Relaxed structures from a DFT study of these cases:
- the reaction Sc(CF3COO)2* + F* + CF3COOH(g) → Sc(CF3COO)3* + HF(g) at a top Sc atom (originally bonded to 5 F) on ScF3(100) at its fivefold site
- the reaction Sc(CF3COO)3* → Sc vacancy + Sc(CF3COO)3(g) at a top Sc atom (originally bonded to 5 F) on ScF3(100) at its fivefold site
- the reaction Sc* + 3 F* → Sc vacancy + ScF3(g) at a top Sc atom (originally bonded to 5 F) on ScF3(100) at its fivefold site
- the reaction Sc* + 3 F* + 3 CF3COOH(g) → Sc vacancy + Sc(CF3COO)3(g) + 3 HF(g) at a top Sc atom (originally bonded to 5 F) on ScF3(100) at its fivefold site
- the etch reaction ScF3(s) + 3 CF3COOH(g) → Sc(CF3COO)3(g) + 3 HF(g) of bulk ScF3 (Pm-3m)
- a top Sc atom (originally bonded to 5 F) carrying 2 CF3COO (the surface has 2 F fewer) on ScF3(100) at its fivefold site
- a top Sc atom (originally bonded to 5 F) carrying 3 CF3COO (the surface has 3 F fewer) on ScF3(100) at its fivefold site

They can include metastable forms and reference structures, such as a clean host or a free molecule. Learned potentials proposed many of the starting structures, and made any amorphous part.

A slab (C6F96O6Sc30), relaxed in r2SCAN+rVV10 with the first 35 atoms held:
138
Lattice="12.7155 0 0 0 12.7155 0 0 0 32.5" pbc="T T F"
F 8.837 1.39 6.002
F 1.21 3.934 6.002
F 6.298 6.477 6
F 11.379 9.02 6.001
F 3.749 11.561 6.002
Sc 8.912 1.263 7.825
Sc 1.282 3.806 7.824
Sc 6.368 6.349 7.822
Sc 11.455 8.892 7.823
Sc 3.825 11.435 7.824
F 10.866 0.598 7.906
F 0.639 1.844 7.917
F 3.237 3.141 7.907
F 5.725 4.387 7.915
F 8.323 5.684 7.906
F 10.812 6.931 7.918
F 0.694 8.227 7.903
F 3.183 9.474 7.919
F 5.78 10.771 7.904
F 8.268 12.017 7.918
F 4.487 0.663 8.087
F 6.963 1.904 8.101
F 9.573 3.205 8.089
F 12.049 4.447 8.099
F 1.943 5.748 8.091
F 4.419 6.989 8.096
F 7.029 8.292 8.088
F 9.506 9.533 8.1
F 12.117 10.835 8.087
F 1.877 12.076 8.102
Sc 0.005 0.001 8.293
Sc 5.091 2.544 8.293
Sc 10.177 5.087 8.293
Sc 2.548 7.63 8.292
Sc 7.634 10.173 8.293
F 1.361 3.699 9.973
F 6.411 6.201 9.981
F 11.48 8.833 9.988
F 3.907 11.334 9.955
F 8.981 1.171 10.062
F 12.604 0.136 10.205
F 5.038 2.691 10.214
F 9.96 5.208 10.189
F 2.527 7.756 10.207
F 7.626 10.326 10.201
F 12.075 4.528 11.752
Sc 1.266 3.822 11.941
Sc 6.386 6.348 11.929
F 7.096 8.232 11.885
Sc 3.819 11.448 11.902
F 1.943 12.151 11.875
F 4.526 0.627 12.045
F 7.01 1.981 11.992
F 2.026 5.702 12.012
Sc 11.464 8.896 11.953
F 12.142 10.789 12.024
Sc 8.911 1.261 12.068
F 9.634 3.161 12.131
F 10.742 7.023 12.073
F 4.505 7.073 12.064
F 0.633 8.19 12.131
F 5.7 10.746 12.098
F 0.592 1.931 12.212
F 3.152 3.085 12.161
Sc 10.202 5.083 12.204
F 8.248 5.636 12.24
F 3.13 9.572 12.185
F 9.559 9.59 12.16
Sc 7.625 10.158 12.218
F 8.212 12.068 12.25
F 10.809 0.559 12.306
Sc 5.101 2.549 12.263
F 5.652 4.492 12.264
Sc 2.565 7.628 12.265
Sc 0.025 12.712 12.258
F 0.808 4.119 13.909
F 6.411 6.579 14.02
F 11.512 8.862 14.036
F 3.787 11.567 13.986
F 8.755 1.345 14.094
F 10.386 5.246 14.173
F 2.576 7.595 14.224
F 7.307 9.879 14.16
F 0.385 12.419 14.157
F 5.345 2.412 14.255
F 3.156 3.68 14.792
F 11.033 0.806 15.549
F 8.215 12.056 15.582
F 0.906 1.906 15.723
F 9.424 3.232 15.674
Sc 1.355 3.858 15.796
F 9.481 9.492 15.823
Sc 6.375 6.427 15.922
Sc 3.804 11.522 15.9
Sc 11.416 8.914 15.972
F 4.209 0.792 16.072
Sc 9.164 1.176 16.093
Sc 4.48 2.84 16.05
F 5.623 4.559 16.111
F 3.288 9.615 16.053
Sc 7.597 10.249 16.118
Sc 0.079 0.066 16.225
Sc 10.201 5.004 16.176
F 1.863 5.757 16.231
F 8.245 5.762 16.241
F 4.519 7.02 16.231
F 0.59 8.34 16.211
F 12.019 10.813 16.221
F 12.137 4.357 16.268
F 10.806 7.001 16.343
Sc 2.543 7.682 16.351
F 6.955 8.289 16.429
F 5.689 10.984 16.365
F 1.981 11.973 16.441
O 7.298 1.518 17.006
F 2.823 3.234 17.128
O 9.881 12.257 17.586
C 6.488 1.712 17.936
O 5.457 2.41 17.875
F 12.689 0.592 17.982
O 9.884 2.083 17.953
O 8.334 10.669 17.988
O 10.085 4.322 18.112
C 9.472 11.221 18.095
F 2.615 7.821 18.18
F 10.863 9.267 18.205
C 10.145 3.134 18.545
C 10.475 10.407 18.961
F 11.576 11.049 19.25
F 5.963 12.532 19.195
C 6.684 0.953 19.272
F 7.956 0.625 19.49
C 10.611 3.022 20.019
F 11.848 3.518 20.138
F 9.922 9.924 20.054
F 6.244 1.663 20.304
F 10.611 1.766 20.447
F 9.793 3.74 20.806

A slab (C6F96O6Sc30), relaxed in r2SCAN+rVV10 with the first 35 atoms held:
138
Lattice="12.7155 0 0 0 12.7155 0 0 0 32.5" pbc="T T F"
F 8.837 1.39 6.002
F 1.21 3.934 6.002
F 6.298 6.477 6
F 11.379 9.02 6.001
F 3.749 11.561 6.002
Sc 8.912 1.263 7.825
Sc 1.282 3.806 7.824
Sc 6.368 6.349 7.822
Sc 11.455 8.892 7.823
Sc 3.825 11.435 7.824
F 10.866 0.598 7.906
F 0.639 1.844 7.917
F 3.237 3.141 7.907
F 5.725 4.387 7.915
F 8.323 5.684 7.906
F 10.812 6.931 7.918
F 0.694 8.227 7.903
F 3.183 9.474 7.919
F 5.78 10.771 7.904
F 8.268 12.017 7.918
F 4.487 0.663 8.087
F 6.963 1.904 8.101
F 9.573 3.205 8.089
F 12.049 4.447 8.099
F 1.943 5.748 8.091
F 4.419 6.989 8.096
F 7.029 8.292 8.088
F 9.506 9.533 8.1
F 12.117 10.835 8.087
F 1.877 12.076 8.102
Sc 0.005 0.001 8.293
Sc 5.091 2.544 8.293
Sc 10.177 5.087 8.293
Sc 2.548 7.63 8.292
Sc 7.634 10.173 8.293
F 1.297 3.722 9.969
F 6.41 6.238 9.969
F 11.478 8.848 9.993
F 3.874 11.382 9.984
F 8.925 1.203 10.068
F 12.669 0.118 10.207
F 5.059 2.62 10.206
F 10.087 5.157 10.205
F 2.527 7.723 10.207
F 7.63 10.302 10.2
Sc 1.275 3.817 11.923
Sc 6.368 6.359 11.92
F 6.955 8.276 11.898
Sc 3.816 11.444 11.949
F 1.867 5.747 12.022
Sc 11.456 8.9 11.964
F 1.897 12.042 12.009
F 4.399 0.667 12.142
Sc 8.905 1.261 12.093
F 6.951 1.862 12.149
F 3.19 3.232 12.056
F 9.491 3.217 12.145
F 5.786 4.446 12.121
F 12.064 4.406 12.052
F 4.443 6.943 12.088
F 10.858 6.981 12.054
F 0.665 8.317 12.114
F 3.242 9.518 12.141
F 12.034 10.826 12.071
F 5.741 10.873 12.096
F 10.842 0.686 12.186
F 0.694 1.909 12.204
Sc 5.083 2.559 12.237
Sc 10.176 5.093 12.24
F 8.282 5.78 12.198
F 9.521 9.482 12.16
Sc 7.621 10.162 12.228
F 8.311 12.031 12.232
Sc 0.005 0.004 12.271
Sc 2.547 7.634 12.272
F 1.34 3.943 14.006
F 6.368 6.459 14.022
F 11.533 8.812 14.042
F 3.784 11.413 14.021
F 8.885 1.261 14.094
F 4.905 2.833 14.192
F 10.339 5.287 14.203
F 2.527 7.597 14.235
F 7.321 9.836 14.154
F 0.124 12.593 14.211
F 8.238 12.001 15.589
F 9.522 3.197 15.691
F 4.462 0.7 15.844
F 7.027 2.141 15.771
F 9.472 9.411 15.766
F 10.826 0.84 15.924
Sc 1.309 3.832 15.921
Sc 6.364 6.418 15.939
F 0.728 1.961 16.015
Sc 11.388 8.869 15.985
Sc 3.78 11.511 15.958
Sc 7.601 10.202 16.13
Sc 8.84 1.189 16.182
Sc 5.142 2.612 16.183
Sc 10.161 4.978 16.2
F 8.246 5.761 16.18
F 4.493 7.011 16.164
F 0.569 8.294 16.25
F 3.192 9.616 16.186
F 11.951 10.784 16.239
F 1.926 12.087 16.24
Sc 12.642 0.044 16.318
F 12.141 4.42 16.309
F 1.892 5.704 16.255
F 5.674 10.837 16.271
F 3.181 3.253 16.395
F 5.732 4.569 16.411
F 10.801 6.967 16.39
Sc 2.528 7.675 16.375
F 6.952 8.244 16.456
O 7.1 0.333 17.72
O 9.76 12.248 17.857
O 8.385 10.46 17.983
F 0.07 0.312 18.128
O 5.486 1.874 18.063
O 9.025 2.23 18.074
O 9.812 4.346 18.134
C 6.046 0.737 18.188
F 2.614 7.664 18.208
F 10.887 9.205 18.223
C 9.445 11.124 18.217
F 4.097 12.047 18.211
C 9.27 3.314 18.616
C 10.467 10.292 19.044
C 5.197 12.44 19.01
F 5.842 11.334 19.311
F 11.552 10.935 19.381
F 4.672 0.252 20.096
C 8.795 3.473 20.083
F 7.641 4.171 20.07
F 9.922 9.725 20.104
F 8.561 2.298 20.661
F 9.679 4.146 20.817

A slab (C6F96O6Sc30), relaxed in r2SCAN+rVV10 with the first 35 atoms held:
138
Lattice="12.7155 0 0 0 12.7155 0 0 0 32.5" pbc="T T F"
F 8.837 1.39 6.002
F 1.21 3.934 6.002
F 6.298 6.477 6
F 11.379 9.02 6.001
F 3.749 11.561 6.002
Sc 8.912 1.263 7.825
Sc 1.282 3.806 7.824
Sc 6.368 6.349 7.822
Sc 11.455 8.892 7.823
Sc 3.825 11.435 7.824
F 10.866 0.598 7.906
F 0.639 1.844 7.917
F 3.237 3.141 7.907
F 5.725 4.387 7.915
F 8.323 5.684 7.906
F 10.812 6.931 7.918
F 0.694 8.227 7.903
F 3.183 9.474 7.919
F 5.78 10.771 7.904
F 8.268 12.017 7.918
F 4.487 0.663 8.087
F 6.963 1.904 8.101
F 9.573 3.205 8.089
F 12.049 4.447 8.099
F 1.943 5.748 8.091
F 4.419 6.989 8.096
F 7.029 8.292 8.088
F 9.506 9.533 8.1
F 12.117 10.835 8.087
F 1.877 12.076 8.102
Sc 0.005 0.001 8.293
Sc 5.091 2.544 8.293
Sc 10.177 5.087 8.293
Sc 2.548 7.63 8.292
Sc 7.634 10.173 8.293
F 6.44 6.151 9.949
F 1.344 3.712 9.989
F 11.535 8.769 9.973
F 3.958 11.356 9.976
F 8.99 1.129 10.057
F 12.582 0.275 10.184
F 5.045 2.673 10.211
F 9.991 5.205 10.202
F 2.436 7.727 10.206
F 7.544 10.406 10.194
F 12.069 4.515 11.811
F 7.042 8.252 11.76
F 12.18 10.818 11.758
F 1.944 12.152 11.814
Sc 6.382 6.363 11.883
F 4.478 7.03 11.935
Sc 11.469 8.913 11.94
Sc 3.83 11.447 11.93
Sc 8.916 1.251 12.04
F 7.01 1.939 11.971
F 9.6 3.155 12.025
Sc 1.259 3.81 11.956
F 9.554 9.573 11.95
F 4.515 0.635 12.111
F 3.167 3.109 12.128
F 1.987 5.696 12.109
F 10.759 7.013 12.114
F 3.146 9.563 12.116
F 0.617 1.907 12.225
Sc 5.111 2.556 12.247
F 5.686 4.488 12.233
Sc 10.191 5.075 12.24
Sc 7.637 10.139 12.225
Sc 0.029 12.693 12.186
F 10.814 0.556 12.341
F 8.257 5.683 12.268
Sc 2.566 7.628 12.259
F 0.628 8.198 12.256
F 5.709 10.77 12.256
F 8.236 12.068 12.319
F 6.324 6.643 13.945
F 11.495 9.474 13.913
F 0.772 3.998 13.951
F 3.596 11.556 14.003
F 8.753 1.471 14.12
F 7.603 9.602 14.105
F 0.426 12.401 14.12
F 5.436 2.489 14.23
F 10.254 4.77 14.234
F 2.78 7.658 14.201
F 3.114 3.549 14.743
F 11.11 7.129 14.745
F 8.71 11.725 15.378
F 11.08 0.73 15.457
F 5.826 10.972 15.733
Sc 1.386 3.884 15.818
Sc 6.446 6.448 15.837
Sc 11.512 8.853 15.798
F 8.425 5.972 15.944
Sc 3.926 11.544 15.905
Sc 9.147 0.837 15.975
F 4.183 0.866 15.954
F 0.807 1.924 16.033
Sc 4.534 2.896 15.997
Sc 10.513 5.7 16.031
F 0.733 8.382 15.977
F 5.666 4.607 16.071
F 1.991 5.761 16.096
F 9.595 9.304 16.124
Sc 7.713 10.124 16.148
Sc 0.139 12.69 16.095
F 4.597 7.033 16.245
F 3.383 9.668 16.211
F 12.083 10.791 16.237
F 12.225 4.621 16.271
Sc 2.641 7.711 16.321
F 6.969 8.232 16.446
F 2.028 12.047 16.457
O 7.241 0.578 16.944
O 9.304 2.712 16.882
F 2.918 3.317 17.134
F 11.067 7.292 17.132
O 5.918 2.305 17.425
C 6.329 1.131 17.569
O 9.886 0.032 17.798
O 9.915 4.65 17.786
C 9.503 3.482 17.851
F 7.659 10.533 17.939
O 12.115 0.145 18.024
F 4.898 11.949 18.03
F 2.527 7.712 18.152
C 10.95 12.607 18.424
C 5.592 0.282 18.652
F 4.675 0.989 19.288
F 8.294 2.027 19.324
C 9.268 2.942 19.287
F 6.417 12.452 19.509
F 10.406 2.355 19.706
F 11.049 10.666 19.724
C 10.841 11.99 19.839
F 8.964 3.917 20.13
F 9.641 12.185 20.372
F 11.765 12.49 20.66

A slab (C6F96O6Sc30), relaxed in r2SCAN+rVV10 with the first 35 atoms held:
138
Lattice="12.7155 0 0 0 12.7155 0 0 0 32.5" pbc="T T F"
F 8.837 1.39 6.002
F 1.21 3.934 6.002
F 6.298 6.477 6
F 11.379 9.02 6.001
F 3.749 11.561 6.002
Sc 8.912 1.263 7.825
Sc 1.282 3.806 7.824
Sc 6.368 6.349 7.822
Sc 11.455 8.892 7.823
Sc 3.825 11.435 7.824
F 10.866 0.598 7.906
F 0.639 1.844 7.917
F 3.237 3.141 7.907
F 5.725 4.387 7.915
F 8.323 5.684 7.906
F 10.812 6.931 7.918
F 0.694 8.227 7.903
F 3.183 9.474 7.919
F 5.78 10.771 7.904
F 8.268 12.017 7.918
F 4.487 0.663 8.087
F 6.963 1.904 8.101
F 9.573 3.205 8.089
F 12.049 4.447 8.099
F 1.943 5.748 8.091
F 4.419 6.989 8.096
F 7.029 8.292 8.088
F 9.506 9.533 8.1
F 12.117 10.835 8.087
F 1.877 12.076 8.102
Sc 0.005 0.001 8.293
Sc 5.091 2.544 8.293
Sc 10.177 5.087 8.293
Sc 2.548 7.63 8.292
Sc 7.634 10.173 8.293
F 1.295 3.724 9.97
F 6.409 6.238 9.969
F 11.478 8.85 9.993
F 3.874 11.383 9.985
F 8.925 1.203 10.067
F 12.67 0.115 10.208
F 5.061 2.621 10.206
F 10.091 5.157 10.205
F 2.528 7.721 10.207
F 7.629 10.302 10.2
Sc 1.275 3.817 11.924
Sc 6.367 6.36 11.92
F 6.928 8.285 11.899
Sc 3.816 11.444 11.95
F 1.84 5.757 12.026
Sc 11.456 8.9 11.964
F 1.889 12.017 12.012
F 4.375 0.675 12.141
Sc 8.905 1.262 12.091
F 6.943 1.839 12.149
F 9.467 3.225 12.145
F 3.198 3.26 12.051
F 5.812 4.438 12.123
F 12.056 4.382 12.06
F 4.434 6.917 12.091
F 10.886 6.972 12.053
F 0.675 8.345 12.114
F 3.268 9.51 12.141
F 12.009 10.835 12.075
F 5.749 10.899 12.099
F 10.85 0.711 12.185
F 0.718 1.901 12.2
Sc 5.083 2.56 12.235
Sc 10.176 5.094 12.24
F 8.29 5.806 12.192
F 9.512 9.458 12.157
Sc 7.62 10.163 12.228
F 8.335 12.024 12.23
Sc 0.005 0.005 12.272
Sc 2.547 7.634 12.273
F 1.344 3.936 14.007
F 6.371 6.457 14.023
F 11.531 8.81 14.042
F 3.784 11.414 14.023
F 8.886 1.261 14.091
F 4.899 2.833 14.19
F 10.328 5.29 14.204
F 2.527 7.6 14.236
F 7.321 9.839 14.155
F 0.122 12.598 14.213
F 8.238 12.002 15.589
F 9.52 3.198 15.688
F 4.462 0.701 15.846
F 7.025 2.143 15.764
F 9.471 9.413 15.767
F 10.824 0.84 15.928
Sc 1.308 3.832 15.922
Sc 6.364 6.419 15.94
F 0.725 1.962 16.026
Sc 11.387 8.868 15.984
Sc 3.779 11.511 15.96
Sc 7.6 10.203 16.131
Sc 8.837 1.191 16.179
Sc 5.14 2.614 16.18
Sc 10.159 4.978 16.202
F 8.243 5.759 16.193
F 4.493 7.012 16.165
F 0.568 8.293 16.25
F 3.191 9.618 16.188
F 11.951 10.782 16.237
F 1.926 12.089 16.242
Sc 12.639 0.043 16.321
F 12.14 4.423 16.301
F 1.892 5.704 16.254
F 5.674 10.839 16.273
F 3.18 3.252 16.397
F 5.729 4.57 16.411
F 10.799 6.967 16.389
Sc 2.527 7.675 16.375
F 6.952 8.245 16.454
O 7.106 0.339 17.717
O 9.764 12.239 17.86
O 8.382 10.455 17.985
F 0.065 0.304 18.132
O 5.493 1.881 18.061
O 9.037 2.223 18.072
O 9.837 4.334 18.137
C 6.053 0.744 18.187
F 2.612 7.663 18.208
F 10.889 9.197 18.222
C 9.445 11.116 18.22
F 4.104 12.054 18.216
C 9.321 3.291 18.626
C 10.464 10.28 19.046
C 5.205 12.448 19.012
F 5.852 11.343 19.312
F 11.547 10.923 19.392
F 4.684 0.262 20.098
C 8.998 3.405 20.139
F 9.915 9.708 20.102
F 8.166 4.439 20.341
F 8.415 2.303 20.605
F 10.116 3.625 20.837

A slab (C6F96O6Sc30), relaxed in r2SCAN+rVV10 with the first 35 atoms held:
138
Lattice="12.7155 0 0 0 12.7155 0 0 0 32.5" pbc="T T F"
F 8.837 1.39 6.002
F 1.21 3.934 6.002
F 6.298 6.477 6
F 11.379 9.02 6.001
F 3.749 11.561 6.002
Sc 8.912 1.263 7.825
Sc 1.282 3.806 7.824
Sc 6.368 6.349 7.822
Sc 11.455 8.892 7.823
Sc 3.825 11.435 7.824
F 10.866 0.598 7.906
F 0.639 1.844 7.917
F 3.237 3.141 7.907
F 5.725 4.387 7.915
F 8.323 5.684 7.906
F 10.812 6.931 7.918
F 0.694 8.227 7.903
F 3.183 9.474 7.919
F 5.78 10.771 7.904
F 8.268 12.017 7.918
F 4.487 0.663 8.087
F 6.963 1.904 8.101
F 9.573 3.205 8.089
F 12.049 4.447 8.099
F 1.943 5.748 8.091
F 4.419 6.989 8.096
F 7.029 8.292 8.088
F 9.506 9.533 8.1
F 12.117 10.835 8.087
F 1.877 12.076 8.102
Sc 0.005 0.001 8.293
Sc 5.091 2.544 8.293
Sc 10.177 5.087 8.293
Sc 2.548 7.63 8.292
Sc 7.634 10.173 8.293
F 1.365 3.739 9.981
F 6.423 6.217 9.977
F 11.54 8.872 9.989
F 3.971 11.336 9.953
F 9.004 1.189 10.057
F 12.517 0.09 10.195
F 5.041 2.662 10.216
F 9.957 5.168 10.188
F 2.467 7.718 10.211
F 7.531 10.318 10.203
F 1.923 12.123 11.732
F 12.081 4.537 11.787
Sc 6.378 6.358 11.926
F 7.057 8.25 11.936
Sc 3.817 11.453 11.893
F 7.017 1.976 11.995
Sc 1.267 3.823 11.951
F 10.747 7.018 11.984
F 4.481 7.053 12.024
Sc 11.447 8.896 11.953
F 9.556 9.608 12.018
F 4.507 0.633 12.084
Sc 8.923 1.265 12.063
F 0.607 1.918 12.096
F 3.165 3.111 12.147
F 9.637 3.171 12.146
F 1.989 5.707 12.122
F 3.141 9.569 12.126
F 5.662 4.488 12.231
Sc 10.197 5.093 12.204
F 8.249 5.659 12.241
F 0.622 8.215 12.211
F 12.15 10.786 12.171
F 8.224 12.083 12.208
Sc 0.038 12.712 12.204
F 10.834 0.567 12.319
Sc 5.111 2.552 12.271
Sc 2.557 7.638 12.271
Sc 7.625 10.172 12.255
F 5.686 10.772 12.253
F 0.771 3.939 13.946
F 6.352 6.53 14.01
F 11.292 8.756 14.029
F 3.52 11.597 13.95
F 8.795 1.339 14.084
F 0.61 12.627 14.105
F 10.403 5.318 14.167
F 2.644 7.668 14.226
F 7.618 9.915 14.19
F 5.379 2.449 14.263
F 3.095 3.497 14.789
F 11.093 0.765 15.437
F 9.53 3.239 15.624
F 8.184 12.174 15.711
Sc 1.365 3.865 15.839
F 12.107 10.814 15.777
Sc 3.783 11.539 15.844
Sc 6.377 6.45 15.919
Sc 11.416 8.915 15.958
F 5.652 10.993 15.952
Sc 0.127 0.017 16.058
F 4.178 0.805 16.061
Sc 9.233 1.196 16.081
F 0.809 1.92 16.123
Sc 4.508 2.837 16.069
F 5.595 4.573 16.127
F 1.901 5.763 16.121
F 3.218 9.661 16.133
Sc 10.205 5.034 16.162
F 8.24 5.729 16.221
F 0.589 8.33 16.151
F 9.559 9.586 16.247
F 12.161 4.425 16.288
F 4.525 7.057 16.271
F 7.004 8.276 16.306
Sc 7.624 10.318 16.269
F 10.799 7.02 16.375
Sc 2.55 7.7 16.352
F 1.97 12.042 16.536
O 7.431 1.781 16.995
F 2.875 3.329 17.164
O 9.848 12.213 17.561
O 10.155 2.08 17.88
O 5.499 2.409 17.889
O 12.053 12.468 17.93
C 6.663 1.967 17.961
O 10.094 4.322 18.095
F 7.311 10.509 18.07
C 10.923 11.918 18.077
F 2.509 7.743 18.184
F 11.53 9.607 18.194
C 10.329 3.146 18.484
C 10.96 10.65 18.974
F 9.781 10.225 19.349
F 8.021 0.639 19.398
C 7.191 1.676 19.389
F 12.314 3.227 19.726
F 7.868 2.767 19.816
C 10.988 3.036 19.881
F 11.755 10.782 20.013
F 6.2 1.446 20.24
F 10.803 1.831 20.42
F 10.528 3.957 20.723
